{"formula": "α-cristobalite SiO2(101) slab with 4.9 single Si–OH groups per square nanometer of surface", "case": "reaction O-Si(OMe)3* + H2O → O-Si(OH)(OMe)2* + MeOH (co-reactant's ligand exchange; following O-H* + Si(OMe)4 → O-Si(OMe)3* + MeOH; the grafted Si is bonded to one O of the surface), 1.63 nm² surface cell", "xc": "RPBE//r²SCAN+rVV10", "remark": "r2SCAN+rVV10 missed its lab check on barriers; a higher saddle may lie on the way", "activation barrier (from the adsorbed state) [eV]": 1.65, "transition-state energy (relative to the separated reactants) [eV]": 1.27, "reverse barrier (from the adsorbed products) [eV]": 1.30}